First-principles data

Calculations on cubic CABB with DD-RSH-CAM with spin-orbit coupling yield a theoretical band-gap energy of 2.7 eV. In the lab, it shows a band gap of 2.19 eV (elpasolite (double perovskite), powder, indirect).